AgInI$_4$ in C2, monoclinic by DFT (PBE) => formation energy -0.4 eV/atom